Calculated properties

At the r²SCAN level, Al4Si3O12 (I4122) shows a shear modulus of 111 GPa and a Young modulus of 283 GPa.

At the r2SCAN+U level, MnLiF3 (Pnma) shows a shear modulus of 36 GPa and a Young modulus of 92 GPa.

According to r2SCAN+rVV10, CuLu (Cmcm) has a shear modulus of 21 GPa and a Young modulus of 57 GPa.

At the r²SCAN level, NaBC (P63/mmc) shows a shear modulus of 119 GPa and a Young modulus of 280 GPa.

At the r²SCAN level, MgAl2SiF12 (R-3) shows a shear modulus of 51 GPa and a Young modulus of 113 GPa.

According to r²SCAN, BeB6C (C2/m) has a shear modulus of 168 GPa and a Young modulus of 409 GPa.

At the r²SCAN level, Ti2TaRe3 (P4/mmm) shows a shear modulus of 108 GPa and a Young modulus of 284 GPa.

According to r2SCAN+rVV10, Au2MgK2 (Immm) has a shear modulus of 15 GPa and a Young modulus of 38 GPa.

According to r2SCAN+rVV10, InCsSe2 (C2/c) has a shear modulus of 10 GPa and a Young modulus of 26 GPa.

According to r²SCAN, Be15Pd2Co (P3m1) has a shear modulus of 144 GPa and a Young modulus of 330 GPa.

At the r²SCAN level, RuCoB2 (Cmcm) shows a shear modulus of 148 GPa and a Young modulus of 383 GPa.

At the r2SCAN+rVV10 level, Ga3InS4 (P21/m) shows a shear modulus of 22 GPa and a Young modulus of 54 GPa.